With DFT-r2SCAN, we obtain for Ag2Ba3Si2 (C2/m, #12) a principal EFG component Vzz at the Ag site of 16.6 ×10²¹ V/m², an electric field gradient asymmetry η at the silver nucleus of 0.55, a principal EFG component Vzz at the Si site of -1.56 ×10²¹ V/m² and an electric field gradient asymmetry η at the silicon nucleus of 0.95. Calculations on melilite-type Be2Sm2GeO7 with DFT-r2SCAN yield an energy offset between the first and second valence bands of 0.00 eV. With r2SCAN+rVV10, we obtain for KPb2C2O6F (P63/mmc, #194) a K 3p orbital occupancy per atom of 6.0, an occupied K 3p band center relative to the valence band maximum of -11.11 eV, a Pb 6s orbital occupancy per atom of 1.9, an occupied Pb 6s band center relative to the valence band maximum of -5.15 eV, a Pb 6p orbital occupancy per atom of 0.9 and an occupied Pb 6p band center relative to the valence band maximum of -3.47 eV. With DFT-r2SCAN, we obtain for AuSr3Si2 (Pnma, #62) a calculated electronic band gap Eg with SOC included of 0.00 eV. Calculations on YKCs2As2 (Ibam, #72) with r2SCAN+rVV10 yield a mean Cs Bader volume of 43.4 Å³, a mean K Bader volume of 22.0 Å³, a mean Y Bader volume of 18.4 Å³ and a mean As Bader volume of 50.9 Å³. Calculations on ordered Zr0.5Ti0.5Nb2 (P2/m, #10) with DFT-r2SCAN yield an ωp of 5.30 eV, a Fermi velocity vF (rms) of 3.92 ×10⁵ m/s, an interconnect figure of merit ρλ of 7.38 ×10⁻¹⁶ Ω m², a smallest intraband plasma frequency of 4.45 eV, a largest intraband plasma frequency of 5.86 eV and a best-axis ρλ of 6.27 ×10⁻¹⁶ Ω m². Calculations on GdSmO2Se (P3m1, #156) with DFT-r2SCAN yield a VB1–VB2 splitting in the spin channel of the VBM of 0.00 eV. With r2SCAN+U, we obtain for PtMnCoO6 (P-31c, #163) a density of states at the Fermi level with spin-orbit coupling of 0.37 per eV per atom. With DFT-r2SCAN, we obtain for Sn3Pd12Nb (P4/mmm, #123) a density of states at the Fermi level with spin-orbit coupling of 0.19 per eV per atom. With DFT-r2SCAN, we obtain for Sr2Au3 (Cmcm) a DOS at the Fermi level of 0.37 per eV per atom. Calculations on Sc3AuAl2 (P4/mmm) with DFT-r2SCAN (remark: metallic, and in good metals electrons carry most of the heat) yield a ratio of bulk to shear moduli (K/G) of 2.26, a longitudinal sound velocity of 5.11 km/s, a vt of 2.69 km/s, a mean sound velocity vm of 3.01 km/s, a Debye temperature of 334 K and an amorphous limit of the lattice thermal conductivity of 0.81 W m⁻¹ K⁻¹. Calculations on Pd6HfGe (Cmmm, #65) with DFT-r2SCAN yield a Hf 5d contribution to N(EF) in states per eV per Hf atom of 0.26, a Pd 4d contribution to N(EF) in states per eV per Pd atom of 0.13, a Ge 4s contribution to N(EF) in states per eV per Ge atom of 0.027 and a Ge 4p contribution to N(EF) in states per eV per Ge atom of 0.42. Calculations on Ag4Sc3Y (P4/mmm, #123) with DFT-r2SCAN yield an ωp of 4.80 eV, a Fermi velocity vF (rms) of 5.19 ×10⁵ m/s, an interconnect figure of merit ρλ of 11.6 ×10⁻¹⁶ Ω m², a smallest intraband plasma frequency of 4.39 eV, a largest intraband plasma frequency of 4.99 eV and a best-axis ρλ of 10.6 ×10⁻¹⁶ Ω m². With r2SCAN + spin-orbit coupling, we obtain for zuktamrurite (iron diphosphide) a hole-band spin splitting of 0.00 meV, an α (VB spin splitting) of 0.00 eV Å, a spin splitting ΔCB of 0.00 meV and a spin-splitting coefficient α for conduction electrons of 0.00 eV Å. With DFT-HSE06, we obtain for ordered In0.2Ga0.8I (Immm, #71) a calculated E_gap of 1.6 eV. With r2SCAN+U, we obtain for Fe3MnCa4Si10O30 (P1, #1) an energy above the convex hull of 59 meV atom⁻¹ and a ρ of 3.42 g/cm³.